Calculated properties

DFT (r2SCAN) predicts that a neutral O self-interstitial in ordered Ge0.75Si0.25O2 (space group C2, monoclinic) (24-atom simulation cell) has a largest shift of a host atom of 0.679 Å.

DFT (r2SCAN) predicts that a neutral N-site vacancy (next to 1 B) in AlBN2 (space group R3m, rhombohedral) (28-atom simulation cell) has a largest shift of a host atom of 0.553 Å.

DFT (PBE) predicts that a neutral Si self-interstitial in ordered Ge0.2Si0.8 (space group Cm, monoclinic) (30-atom simulation cell) has a largest shift of a host atom of 0.189 Å.

DFT (PBE) gives neutral H at an interstitial site in Ni2B (space group I4/mcm, tetragonal) (24-atom simulation cell) a largest shift of a host atom of 0.042 Å.

DFT (PBE) gives neutral O at an interstitial site in trigonal Se (space group P3_121, trigonal) (27-atom simulation cell) a largest shift of a host atom of 0.462 Å.

PBE+D3(BJ) predicts that neutral Cu at an interstitial site in Mo2WS3Se3 (space group Cm, monoclinic) (27-atom simulation cell) has a largest shift of a host atom of 0.107 Å.

DFT (PBEsol) predicts that a neutral Ga self-interstitial in AlGaInN3 (space group P3m1, trigonal) (36-atom simulation cell) has a largest shift of a host atom of 0.734 Å.

DFT (PBEsol) predicts that neutral Li at an interstitial site in antifluorite Mg2Si (24-atom simulation cell) has a largest shift of a host atom of 0.081 Å.

DFT (PBEsol) predicts that a neutral B interstitial in C15 CaIr2 (space group Fd-3m) (24-atom cell) has a largest shift of a host atom of 0.585 Å.

rVV10 predicts that neutral Cu at an interstitial site in GeBiSbS4 (space group R3m, rhombohedral) (28-atom simulation cell) has a largest shift of a host atom of 0.261 Å.

DFT (PBE) predicts that a neutral Nb-site vacancy (8-fold site) in γ-Nb5Si3 (32-atom simulation cell) has a largest shift of a host atom of 0.107 Å.

DFT (PBEsol) predicts that a neutral H interstitial in RhO2 (space group P42/mnm) (24-atom cell) has a largest shift of a host atom of 0.328 Å.